Calculated properties

Within hybrid DFT (HSE06), a 2D sheet of Sn2Ge2P2IBr (under an in-plane biaxial strain of +1.5%) (remark: doubtful) is found to have a CBM depth below vacuum of 4.11 eV.

A 2D sheet of SbInSe2Te was studied in PBE+D3 (remark: doubtful), where its CBM depth below vacuum equals 4.93 eV.

Within MS2, a 2D sheet of tungsten molybdenum sulfide (WMoS4) (in-plane uniaxial ε = -1%, ⊥ shortest lattice translation) is found to have a CBM depth below vacuum of 4.26 eV.

Within rev-vdW-DF2, a 2D sheet of GeBi2Se2Te2 is found to have a CBM depth below vacuum of 5.10 eV.

Within PBEsol+D3(BJ), a sheet of Sn2SbPCl2 (on the lattice of Sn2AsPCl2) (remark: doubtful) is found to have a CBM depth below vacuum of 3.96 eV.

A 2D sheet of Sc2Se2Te was studied in DFT (PBE), where its CBM depth below vacuum equals 4.54 eV.

A 2D sheet of hafnium zirconium selenide (HfZrSe4) (+1% uniaxial strain along the shortest lattice vector) was studied in DFT (LDA), where its CBM depth below vacuum equals 5.35 eV.

A 2D sheet of Sb2Se2Te was studied in hybrid DFT (HSE06) (remark: doubtful), where its CBM depth below vacuum equals 4.26 eV.

Within r2SCAN+rVV10, a 2D sheet of Mo3Se5S (remark: doubtful) is found to have a CBM depth below vacuum of 4.16 eV.

A 2D sheet of CuBr (cuprous bromide) (in the unit cell of CuI) was studied in hybrid DFT (HSE06), where its CBM depth below vacuum equals 3.20 eV.

A 2D sheet of titanium tin sulfide (TiSnS4) (in the unit cell of ZrSnS4) was studied in rVV10, where its CBM depth below vacuum equals 6.48 eV.

Within DFT (r2SCAN), a 2D sheet of InOCl (indium oxychloride) is found to have a CBM depth below vacuum of 4.72 eV.